{"formula": "TiNi", "sg": "P31m", "xc": "OFR2", "net spin moment [μ_B/atom]": 0.17}
{"formula": "PtZr₃Hf₃Sb₂", "sg": "P6̄2m", "case": "(112̄0)-plane biaxial strain: -0.5%", "xc": "r2SCAN", "computed band-gap energy [eV]": 0.00}
{"formula": "Rb2AuNiF6", "sg": "Fm-3m", "xc": "r2SCAN", "volume per atom [Å³ per atom]": 15.3}
{"formula": "Ir2GaB2", "sg": "I4/mmm", "xc": "PET-OMAD-S (machine-learned potential)", "E_f [eV/atom]": -0.31}
{"formula": "Co₅Rh₄", "sg": "I4/mmm", "xc": "PET-OMat-S (machine-learned potential)", "K0 [GPa]": 100}
{"formula": "NbHf₃CN₂", "sg": "Imm2", "xc": "r2SCAN", "lattice constant a [Å]": 4.436, "unit cell dimension b [Å]": 4.552, "cell length c [Å]": 9.103, "theoretical density [g/cm3]": 12.07, "avg. NN distance rNN [Å]": 2.201, "min. C–1NN distance [Å]": 2.223}
{"formula": "CuFe₂Zr₃", "sg": "Cmmm", "case": "(001)-plane biaxial strain: +1%", "xc": "PBEsol", "volume per atom [Å³ per atom]": 16.0}
{"formula": "Bi₃AgNi₄Ca₂", "sg": "P4̄m2", "xc": "HISS", "computed band-gap energy [eV]": 0.00}
{"formula": "MnFe3", "sg": "P63/mmc", "xc": "PET-OMat-S (machine-learned potential)", "GH [GPa]": 141.6, "polycrystalline Young's modulus (Hill) [GPa]": 334.9, "elastic constant C11 [GPa]": 386.7, "elastic constant C12 [GPa]": 98.24, "elastic constant C13 [GPa]": 55.24, "elastic constant C33 [GPa]": 392.9}
{"formula": "Ir₂Cu₂Ag₂Ni", "sg": "P1", "case": "P1 configuration, 46% heteroatomic pairs", "xc": "EV93", "density of states N(E) averaged over approximately EF ± 0.4 eV [states/eV per atom]": 0.878}
{"formula": "CdMnSi", "sg": "P4/nmm", "xc": "r2SCAN", "density of states N(E) averaged over approximately EF ± 0.4 eV [states/eV per atom]": 0.493, "maximum local spin moment [μ_B]": 2.547}
{"formula": "CaLaY2Te4", "sg": "Imma", "case": "Imma order with 62% unlike pairs", "xc": "PET-OMat-S (machine-learned potential)", "transverse elastic wave velocity in the polycrystal [km/s]": 1.934, "θD from elastic constants [K]": 204.5}
{"formula": "K₂AsGeH", "sg": "P2₁/m", "xc": "r2SCAN+rVV10", "theoretical density [g/cm3]": 2.992, "avg. NN distance rNN [Å]": 2.224, "lattice constant a [Å]": 6.388, "unit cell dimension b [Å]": 3.931, "cell length c [Å]": 10.24, "lattice parameter β (conventional cell) [degrees]": 101.7}
{"formula": "Pb₃CaGe₂O₈", "sg": "C2", "case": "under uniaxial strain of -0.5% in the [010] direction", "xc": "LDA", "computed band-gap energy [eV]": 2.92}
{"formula": "GaInP₂", "sg": "P3m1", "case": "(0001)-plane biaxial strain: -3%", "xc": "r2SCAN", "strain-induced change in total energy [meV/atom]": 23.61, "mean in-plane normal stress in the tension-positive convention [GPa]": -5.609}
{"formula": "P2S3", "sg": "Pnma", "xc": "r2SCAN+D3(BJ)", "orientationally averaged effective hole mass (harmonic average) [m_0]": 0.653, "median optical transition energy E_med [eV]": 3.601}